Computed values

At the r2SCAN ΔSCF on r2SCAN+rVV10 geometries level, a Ti atom (bonded to 4 F, and to 2 O of the surface) of intact adsorbed TiF4 on hydroxylated m-HfO2(-111) with terminal and bridging OH coverages of 2.3 and 2.3 nm⁻² (surface coverage 0.76 nm⁻²) (remark: not checked against measurements; less sure, as electrons probably drifted into a level that the hole pulls down; less sure for a transition metal in a compound) shows a core-level Ti 2p3/2 binding-energy shift (relative to Ti bonded to 4 F in gaseous TiF4) of -3.13 eV and a final-state (screening) part of the Ti 2p3/2 shift (relative to Ti bonded to 4 F in gaseous TiF4) of -2.65 eV. At the PBE0-D3(BJ)/SMD//B3LYP-D4 with 12 explicit outer waters level, the dissociation of [Ba(H2PO4)(H2O)7]⁺ into [Ba(HPO4)(H2O)7] and H⁺ in aqueous solution (ligand, in any protonation state: phosphate) (remark: the same calculation in ωB97M-V/SMD missed its lab check; the method's mean absolute error on like measurements is 2.2 log units) shows a pKa at 25 °C of 3.9. At the LAK on r2SCAN geometries level, an O atom (bonded to 3 Ga; 2.64 Å from the defect) at an O vacancy (charge +2; the missing O was bonded to 2 Ga; nearest metals Ga at 2.2 Å, Ga at 2.7 Å, Ga at 2.9 Å, In at 3.4 Å and In at 3.5 Å) in amorphous oxide of In and Ga in the atomic ratio 1:2 (remark: such values missed their lab check; a learned potential made the glass) shows a quadrupole coupling C_Q of ¹⁷O of 4.81 MHz. At the r2SCAN ΔSCF on r2SCAN+rVV10 geometries level, a surface Y atom (bonded to 5 O, and to O of the adsorbate; 0.8 Å below the adsorbate-free surface's top heavy atom) beside reacted acetylacetone (enol) (split into C5H7O2 (on Y) and H (on O)) on bare bixbyite Y2O3(111) (coverage 0.52 per nm²) (remark: its lab check passed, but had no case like this; other products may be lower; less sure for a transition metal in a compound) shows a core-level Y 3d5/2 binding-energy shift (relative to the substrate's own line) of 0.35 eV, an initial-state part of the Y 3d5/2 shift (relative to the substrate's own line) of 0.24 eV and a final-state (screening) part of the Y 3d5/2 shift (relative to the substrate's own line) of 0.11 eV.